First-principles data

| crystal | space group | system | method | result | measured |
|---|---|---|---|---|---|
| Dy₅Tl₃ | I4/mcm | - | DFT (r2SCAN) | crystal density 10.33 g/cc; energy relative to competing phases 30 meV per atom; Fermi-level density of states 0.54 per eV per atom | - |
| InGe₆₃ | P4̄3m | without spin polarization | DFT (r2SCAN) | crystal density 5.29 g/cc; cohesive energy 3.85 eV atom⁻¹; Fermi-level density of states 0.085 per eV per atom | - |
| AlTaO₃ | C2/m | - | DFT (r2SCAN) | crystal density 4.98 g/cc; energy relative to competing phases 654 meV per atom; cohesive energy 6.34 eV atom⁻¹ | - |
| SrCa₂Ag | Cmcm | - | DFT (r2SCAN) | crystal density 3.09 g/cc; energy relative to competing phases 14 meV per atom; cohesive energy 2.37 eV atom⁻¹; Fermi-level density of states 0.88 per eV per atom | - |
| NiRh₁₈Zn₁₀B₈ | P4/mbm | - | DFT (r2SCAN) | crystal density 9.87 g/cc; energy relative to competing phases 26 meV per atom; cohesive energy 4.95 eV atom⁻¹; Fermi-level density of states 0.28 per eV per atom | - |
| MgAu₁₄In | Amm2 | - | DFT (r2SCAN) | crystal density 16.88 g/cc; energy relative to competing phases 37 meV per atom; cohesive energy 3.36 eV atom⁻¹; Fermi-level density of states 0.29 per eV per atom | - |
| Ca₂VO₃ | P3̄m1 | - | r²SCAN+U+rVV10 | crystal density 4.07 g/cc; energy relative to competing phases 24 meV per atom | - |
| SrAl12O19 | P63/mmc | - | DFT (r2SCAN) | crystal density 4.03 g/cc; energy relative to competing phases -5 meV per atom; cohesive energy 6.41 eV atom⁻¹ | - |
| Ta5Co | Cmmm | - | DFT (r2SCAN) | crystal density 15.73 g/cc; energy relative to competing phases 68 meV per atom; cohesive energy 7.45 eV atom⁻¹; Fermi-level density of states 0.81 per eV per atom | - |
| Sr₃(BO₃)₂ (strontium orthoborate) | R3̄c | - | DFT (r2SCAN) | crystal density 4.26 g/cc; energy relative to competing phases -80 meV per atom; cohesive energy 6.24 eV atom⁻¹ | - |
| Y₂InSe | R3̄m | - | r²SCAN+rVV10 | crystal density 5.85 g/cc; energy relative to competing phases 41 meV per atom; cohesive energy 4.81 eV atom⁻¹; Fermi-level density of states 0.42 per eV per atom | - |
| Ca₂Pd₃Al | R3̄m | - | DFT-PBEsol | crystal density 6.41 g/cc; energy relative to competing phases -47 meV per atom; Fermi-level density of states 0.41 per eV per atom | - |
| Dy₅Cd | C2/m | - | DFT (r2SCAN) | crystal density 8.58 g/cc; Fermi-level density of states 1.11 per eV per atom | - |
| Ti₂Fe₃Si | P6₃/mmc | - | DFT (r2SCAN) | crystal density 6.25 g/cc; energy relative to competing phases -46 meV per atom; cohesive energy 5.16 eV atom⁻¹; Fermi-level density of states 0.36 per eV per atom | - |
| HfPt2Zn4 | I4/mmm | - | DFT (r2SCAN) | crystal density 12.89 g/cc; cohesive energy 3.74 eV atom⁻¹; Fermi-level density of states 0.378 per eV per atom | - |
| Er₃PdGe₃ | C2/m | - | DFT (r2SCAN) | crystal density 9.49 g/cc; energy relative to competing phases 1 meV per atom; Fermi-level density of states 0.39 per eV per atom | - |
| ScPtSi | Pnma | - | DFT-PBEsol | crystal density 9.12 g/cc; energy relative to competing phases -48 meV per atom; Fermi-level density of states 0.39 per eV per atom | - |
| In₂TeSe₂ | I4₁md | - | DFT (r2SCAN) | crystal density 4.85 g/cc; energy relative to competing phases -7 meV per atom; cohesive energy 3.04 eV atom⁻¹ | - |
| Sr₈CdMn₃Ge₈O₄S₂₄ | I4̄ | - | DFT (r2SCAN) | crystal density 3.48 g/cc; energy relative to competing phases -3 meV per atom; cohesive energy 4.34 eV atom⁻¹ | - |
| α-bismuth tetratitanate | - | - | DFT (r2SCAN) | crystal density 6.24 g/cc; energy relative to competing phases -5 meV per atom; cohesive energy 5.96 eV atom⁻¹ | density = 6.1 g/cm³ (single crystal, pycnometric) |
| MgZnSnO₄ | Imma | - | DFT (r2SCAN) | crystal density 5.64 g/cc; energy relative to competing phases -10 meV per atom; cohesive energy 4.65 eV atom⁻¹ | - |
| HfS (hafnium monosulfide) | Fm3̄m | without spin polarization | DFT (r2SCAN) | crystal density 10.25 g/cc; cohesive energy 5.90 eV atom⁻¹; Fermi-level density of states 0.579 per eV per atom | - |
| SrAlSi | P6̄m2 | - | r²SCAN+rVV10 | crystal density 3.20 g/cc; energy relative to competing phases -40 meV per atom; cohesive energy 3.98 eV atom⁻¹; Fermi-level density of states 0.38 per eV per atom | - |
| Fe₂V₄O₁₃ (iron tetrapolyvanadate) | P2₁/c | - | r²SCAN+U | crystal density 3.10 g/cc; energy relative to competing phases -15 meV per atom | Fe2V4O13 (phase not stated): density = 3.12 g/cm³ (crystalline phase) |
| Mn₂Ni₅Ge | P4/mmm | - | DFT (r2SCAN) | crystal density 8.48 g/cc; energy relative to competing phases 23 meV per atom; cohesive energy 4.45 eV atom⁻¹; Fermi-level density of states 0.48 per eV per atom | - |
| AgCuIn2Se4 | I-4 | - | r²SCAN+rVV10 | crystal density 5.76 g/cc; energy relative to competing phases 4 meV per atom; cohesive energy 3.44 eV atom⁻¹ | - |
| GeAs₄Se₇ | P3̄m1 | - | optB86b-vdW | crystal density 5.59 g/cc; energy relative to competing phases 5 meV per atom | - |
| CaEu₂Ga | P4/mmm | - | r²SCAN+rVV10 | crystal density 5.11 g/cc; energy relative to competing phases 24 meV per atom; cohesive energy 2.81 eV atom⁻¹; Fermi-level density of states 0.59 per eV per atom | - |
| U₂RhSi₃ | P6/mmm | - | DFT (r2SCAN) | crystal density 9.47 g/cc; energy relative to competing phases -17 meV per atom; cohesive energy 5.75 eV atom⁻¹; Fermi-level density of states 0.91 per eV per atom | - |
| Ag3PS4 | Pmn21 | - | DFT (r2SCAN) | crystal density 4.67 g/cc; energy relative to competing phases -21 meV per atom; cohesive energy 3.23 eV atom⁻¹ | - |
| Pb₁₅NbTe₂₄ | P1 | - | r²SCAN+rVV10 | crystal density 7.74 g/cc; energy relative to competing phases 124 meV per atom; cohesive energy 3.13 eV atom⁻¹ | - |
| Sm3GaC | Pm-3m | - | DFT (r2SCAN) | crystal density 7.15 g/cc; energy relative to competing phases 17 meV per atom; Fermi-level density of states 0.25 per eV per atom | - |